Calculated properties

Formula & Space group & Case & Theory & Remark & Result \\
\hline
bare Pt(111) surface & - & Si atom (in C6H18N3Si; bonded to 3 N, and to Pt of the surface) of reacted SiH(NMe2)3 (split into C6H18N3Si (on Pt) and H (on Pt)), adsorbed at an areal density of 0.94/nm² & RPBE ΔSCF on r2SCAN+rVV10 geometries & not checked against measurements; other products may be lower & core-level Si 2p3/2 binding-energy shift (relative to Si bonded to H and 3 N in gaseous SiH(NMe2)3, after adding the adsorbate-free surface's work function) 0.49 eV \\
amorphous In-Ga-Zn oxide (In:Ga:Zn = 10:1:1) & - & O atom (neighbours Zn at 1.92 Å (which has 5 O), In at 2.08 Å (5 O), In at 2.33 Å (6 O), In at 2.34 Å (3 O); 3.54 Å from the defect) at an O vacancy with one H 2.1 Å away (charge -1; as H on metal; the missing O was bonded to 3 In and 1 Zn; the metals nearest to the vacant site are In at 1.6 Å, In at 1.8 Å, Zn at 2.4 Å, In at 2.8 Å and In at 3.5 Å) & LAK ΔSCF on r2SCAN geometries & not checked against measurements; a learned potential made the glass; it may ionize in a larger cell; metals trap two of the electrons, and in HSE06 such forms are almost never as stable as charge +1; without the cell's charged background, about 0.2 eV higher per unit of positive charge & O 1s chemical shift in binding energy, referenced to the average of all O sites in the defect-free film -0.44 eV \\
Ge & - & complex formed by substitutional Si and O at an interstitial site ($\mathrm{Si_{Ge}}$–$\mathrm{O_{i}}$), at the measured lattice, charge 0, Cs symmetry, local vibrational mode: the highest of 4, shared by the defect's O and Si & r2SCAN meta-GGA & - & proportion of the vibrational mode's kinetic energy localised on the oxygen of the defect 0.78; proportion of the vibrational mode's kinetic energy localised on the silicon of the defect 0.21; tilt of the defect O atom's oscillation direction away from ⟨111⟩ 5 degrees \\
reaction Rh(hfac)(CO)2* → Rh(CF3C(O)CC(CF3)O)(CO)2* + H* on Rh(211) precovered with 10.1 H per nm² & - & 1.78 nm² cell, hfac: hexafluoroacetylacetonate & rev-vdW-DF2 & the barrier may be far too high, as the path may not begin at the reactant's lowest pose & r(C···H) of the scissile bond in the transition structure 1.71 Å; ν$_{imag}$ of the transition state (magnitude, slab frozen) 642 cm-1; Q$_{ads}$^TS (Bader, net) -0.75 e; zero-point energy correction to the forward activation energy -0.15 eV \\
reconstructed adsorbate-free β-Si$_{3}$N$_{4}$(0001) & - & one impact of a neutral 5 eV H atom, normal incidence, aimed 0.1 Å from the highest Si atom, along a line passing 0.10 Å from Si 0.6 Å below the top and 1.66 Å from N at the top, slab at 0 K, depths measured down from the host's highest atom, negative above it & r2SCAN molecular dynamics & one trajectory, not a mean & ΔE$_{pot}$ at 12.2 fs -0.01 eV; ΔE$_{pot}$ at 14.3 fs 0.15 eV; ΔE$_{pot}$ at 56.2 fs 0.32 eV \\
GaN(0001) surface precovered with 3/4 ML OH and 1/4 ML H$_{2}$O atop Ga, with 5.7 HCl per nm² then adsorbed & - & reaction HCl(g) → HCl(surface, split or whole), 1.05 nm² supercell & rev-vdW-DF2//r2SCAN+rVV10 & not checked against measurements; a rebuilt layer, which a real surface needn't reach; the polar slab has an unscreened field; the starting surface has a lower form & mean energy of reaction for raising the coverage from 3.8 per nm² to this value -0.86 eV \\
zinc-blende GaAs & F-43m & interstitial Pt, neutral & DFT (PBEsol) & rough, as an atom is too loosely held to be harmonic & harmonic platinum–gallium stretch constant for the 3 closest gallium atoms 4.7 eV/Å²; harmonic platinum–arsenic stretch constant for the 3 closest arsenic atoms 4.2 eV/Å² \\
O-substituted AlSb (F-43m, Sb-site dopant fraction 6.25%, dopant concentration 1.1×10²¹ cm⁻³) & - & neutral-dopant supercell, cell held at the pristine r2SCAN+rVV10 lattice, point symmetry 3m at the site, spin-orbit coupling omitted & r2SCAN meta-GGA & not checked against measurements & theoretical doping-induced change in the separation of the host-like conduction and valence band edges 0.087 eV \\